DFT results

alpha-germanium nitride, Li incorporated on the Ge sublattice (Li_Ge) (site 1 of 2), 1/12 substitution
functional: GGA-PBEsol
remark: doubtful: the cell isn't fully relaxed
calculated largest energy gap near the Fermi level: 1.927 eV
calculated electronic gap between occupied and empty levels: 0.000 eV

Ga4BAs5 (R3m), Al substituting for B, 1 in 4
functional: HISS
calculated largest energy gap near the Fermi level: 1.113 eV
calculated electronic gap between occupied and empty levels: 1.113 eV

tetragonal Al5GaP6 (P-4m2)
functional: HSE
calculated largest energy gap near the Fermi level: 2.263 eV
calculated electronic gap between occupied and empty levels: 2.263 eV

rhombohedral Cu3Na2KP2 (R-3m)
functional: r2SCAN+D4
calculated largest energy gap near the Fermi level: 0.770 eV
calculated electronic gap between occupied and empty levels: 0.770 eV

LaIn2BiSe4 (P2/m), neutral In vacancy (site 2 of 2), 32-atom cell
functional: HSE
calculated largest energy gap near the Fermi level: 0.616 eV
calculated electronic gap between occupied and empty levels: 0.000 eV

orthorhombic Li2H4O2BrI (Pmm2), S incorporated on the O sublattice (S_O) (site 1 of 2), 1/8 substitution
functional: HSE
calculated largest energy gap near the Fermi level: 4.957 eV
calculated electronic gap between occupied and empty levels: 4.957 eV

monoclinic AgLaSeTe (P21/c)
functional: evGW@r2SCAN
calculated largest energy gap near the Fermi level: 1.485 eV
calculated electronic gap between occupied and empty levels: 1.485 eV

Ca3SbBr3 (Pm-3m)
functional: HSE
calculated largest energy gap near the Fermi level: 2.407 eV
calculated electronic gap between occupied and empty levels: 2.407 eV

K2OsO2Cl4 (I4/mmm)
functional: r2SCAN+D3(BJ)
calculated largest energy gap near the Fermi level: 2.043 eV
calculated electronic gap between occupied and empty levels: 2.043 eV

Sn2Ge4SeTe5 (Pm)
functional: HISS+SOC
calculated largest energy gap near the Fermi level: 0.271 eV
calculated electronic gap between occupied and empty levels: 0.271 eV

monoclinic ZnCd2MgTe4 (Pm), Ag incorporated on the Zn sublattice (Ag_Zn), 1/4 substitution
functional: HSE
calculated largest energy gap near the Fermi level: 1.743 eV
calculated electronic gap between occupied and empty levels: 0.000 eV

HgZn5S6 (P3m1), P substituting for S (site 5 of 6), 1 in 24
functional: HSE
calculated largest energy gap near the Fermi level: 1.774 eV
calculated electronic gap between occupied and empty levels: 0.000 eV

triclinic Cd2BaCs2Te4 (P-1), I incorporated on the Te sublattice (I_Te) (3-fold site), 1/12 substitution
functional: r²SCAN
calculated largest energy gap near the Fermi level: 1.648 eV
calculated electronic gap between occupied and empty levels: 0.000 eV

monoclinic GaAgSe2O8 (C2/m)
functional: r²SCAN
calculated largest energy gap near the Fermi level: 1.826 eV
calculated electronic gap between occupied and empty levels: 1.826 eV

trigonal In4Se3S (P-3m1)
functional: HSE06+D3(BJ)
calculated largest energy gap near the Fermi level: 1.301 eV
calculated electronic gap between occupied and empty levels: 1.301 eV

rhombohedral MgCa4Se5 (R-3m), neutral Se monovacancy (V_Se) (site 3 of 3), periodic cell with 40 atoms
functional: HSE
calculated largest energy gap near the Fermi level: 1.546 eV
calculated electronic gap between occupied and empty levels: 0.867 eV